Calculated properties

Formula & Case & Theory & Remark & Result \\
\hline
gaseous YCl3(C2H4)⁺ & doublet, in loosely held pieces, cation of: trichloro(ethylene)yttrium & ωB97X-D3(BJ) & DFT may falsely share the charge between the ion's pieces & Hirshfeld charge q(Y) 0.96 e; minimum Hirshfeld charge on a single Cl atom -0.22 e; most positive Hirshfeld charge on a single Cl atom -0.04 e; Hirshfeld spin population on the Y atom 0.02; minimum Cl atomic spin population (Hirshfeld) 0.00; max. Hirshfeld spin on any one Cl atom 0.27 \\
gaseous Y(NH2)3⁺ & doublet, cation of: triamidoyttrium & ωB97X-D3(BJ) & - & Hirshfeld charge q(Y) 1.15 e; minimum Hirshfeld charge of any NH2 ligand -0.19 e; most positive Hirshfeld fragment charge of an amido ligand 0.03 e; Hirshfeld spin population on the Y atom -0.02; lowest spin population (Hirshfeld) on an individual amido ligand 0.00; max. Hirshfeld spin on one NH2 ligand 0.53 \\
gaseous YMe2(OH) & name: hydroxodimethylyttrium & ωB97X-D3(BJ) & - & Hirshfeld charge q(Y) 0.98 e; Hirshfeld fragment charge per coordinated methyl group -0.33 e; Hirshfeld charge of the hydroxo ligand -0.31 e \\
gaseous YMeCl2⁺ & doublet, cation of: dichloro(methyl)yttrium & ωB97X-D3(BJ) & - & Hirshfeld charge q(Y) 1.07 e; Hirshfeld (stockholder) charge of the coordinated methyl group 0.29 e; Hirshfeld charge on each Cl atom -0.18 e; Hirshfeld spin population on the Y atom 0.17; methyl Hirshfeld spin population 0.83; Hirshfeld spin population per Cl atom 0.00 \\
gaseous YCl2(SMe) & name: dichloro(methanethiolato)yttrium & ωB97X-D3(BJ) & - & Hirshfeld charge q(Y) 0.82 e; minimum Hirshfeld charge on a single Cl atom -0.31 e; most positive Hirshfeld charge on a single Cl atom -0.30 e; Hirshfeld charge on the methanethiolato ligand -0.21 e \\
gaseous YBr⁻ & doublet, anion of: yttrium monobromide & ωB97X-D3(BJ) & - & Hirshfeld charge q(Y) -0.56 e; Hirshfeld charge q(Br) -0.44 e; Hirshfeld spin population on the Y atom 0.98; Hirshfeld spin population on the Br atom 0.02 \\
gaseous YH(NHMe)2⁻ & doublet, anion of: hydridobis(methylamido)yttrium & ωB97X-D3(BJ) & - & Hirshfeld charge q(Y) 0.07 e; Hirshfeld (stockholder) charge of the terminal H directly attached to the central Y -0.31 e; Hirshfeld charge on each methylamido ligand -0.37 e; Hirshfeld spin population on the Y atom 0.92; Hirshfeld spin population of the monatomic H ligand on the central Y 0.02; Hirshfeld spin population on each methylamido ligand 0.03 \\
gaseous YF2⁺ & singlet, cation of: yttrium difluoride & ωB97X-D3(BJ) & - & Hirshfeld charge q(Y) 1.57 e; Hirshfeld charge on each F atom -0.28 e \\
gaseous YS⁺ & singlet, cation of: yttrium monosulfide & ωB97X-D3(BJ) & - & Hirshfeld charge q(Y) 1.34 e; Hirshfeld charge q(S) -0.34 e \\
gaseous Y(NH2)3 & name: triamidoyttrium & ωB97X-D3(BJ) & - & Hirshfeld charge q(Y) 0.90 e; Hirshfeld charge per amido ligand -0.30 e \\
gaseous YCl2(NHMe)⁺ & doublet, cation of: dichloro(methylamido)yttrium & ωB97X-D3(BJ) & - & Hirshfeld charge q(Y) 1.05 e; Hirshfeld charge on each Cl atom -0.21 e; Hirshfeld charge on the methylamido ligand 0.37 e; Hirshfeld spin population on the Y atom 0.04; Hirshfeld spin population per Cl atom 0.01; Hirshfeld spin population on the methylamido ligand 0.95 \\
gaseous YH2(OH)⁻ & doublet, anion of: dihydrido(hydroxo)yttrium & ωB97X-D3(BJ) & - & Hirshfeld charge q(Y) -0.03 e; Hirshfeld net atomic charge of each hydrogen atom bonded only to the central yttrium atom -0.31 e; Hirshfeld charge of the hydroxo ligand -0.35 e; Hirshfeld spin population on the Y atom 0.95; Hirshfeld spin population on each terminal H atom bonded to the central Y 0.02; Hirshfeld spin density on the hydroxide ligand 0.01 \\
gaseous YI2(OH)⁻ & doublet, anion of: hydroxodiiodoyttrium & ωB97X-D3(BJ) & - & Hirshfeld charge q(Y) 0.13 e; Hirshfeld charge on each I atom -0.40 e; Hirshfeld charge of the hydroxo ligand -0.33 e; Hirshfeld spin population on the Y atom 0.92; Hirshfeld spin population per I atom 0.03; Hirshfeld spin density on the hydroxide ligand 0.02 \\
gaseous Y(OMe)2⁻ & singlet, anion of: dimethoxoyttrium & ωB97X-D3(BJ) & - & Hirshfeld charge q(Y) -0.15 e; Hirshfeld charge summed over the atoms of a single methoxo ligand -0.43 e \\
gaseous YHEt2⁺ & doublet, rearranged, cation of: diethylhydridoyttrium & ωB97X-D3(BJ) & - & Hirshfeld charge q(Y) 0.85 e; Hirshfeld spin population on the Y atom 0.13 \\
gaseous Y(OMe)2 & name: dimethoxoyttrium & ωB97X-D3(BJ) & - & Hirshfeld charge q(Y) 0.62 e; Hirshfeld charge summed over the atoms of a single methoxo ligand -0.31 e; Hirshfeld spin population on the Y atom 0.97; Hirshfeld spin population per methoxide ligand 0.02 \\